Calculated properties

Calculations on the Be-C pair (Be_B–C_N) in zinc-blende boron nitride (charge 0) with r²SCAN yield a Bader charge of B (mean over 3 atoms 2.0 Å from the defect's centre) of 2.12 e, a Bader charge of N (mean over 3 atoms 2.0 Å from the defect's centre) of -2.22 e, a Bader charge of B (mean over 2 atoms 2.7 Å from the defect's centre) of 2.20 e, a Bader charge of N (mean over 3 atoms 3.2 Å from the defect's centre) of -2.10 e and a Bader charge of B (mean over 3 atoms 3.2 Å from the defect's centre) of 2.19 e.